Calculated properties

## UAuSb2 (P4/nmm), +2% biaxial strain in the (001) plane
SOGGA results
density of states within about 0.4 eV of the Fermi level: 1.696 states/eV per atom
largest spin moment on one atom: 2.184 μB